First-principles data

DFT-r2SCAN predicts that helium at an interstitial site in scandium titanium nitride (ScTiN2) (R-3m) (remark: in a cell of 16 atoms) has a binding energy of one added He atom of -4.03 eV and a volume that one added He atom takes up of 5.2 Å³.
r²SCAN+rVV10 gives the (0001) surface plane of mercury molybdenum telluride (HgMoTe2) (P63/mmc) a surface energy of 0.23 J/m2.
DFT-PBEsol predicts that LaC6 (P63/mmc) has a density of 4.58 g/cm³, an energy above competing phases of -26 meV/atom and a states at Fermi level of 0.22 per eV per atom.
DFT-r2SCAN gives the (12-30) surface plane of Ba7Cl2F12 (P-6) a surface energy of 0.53 J/m2.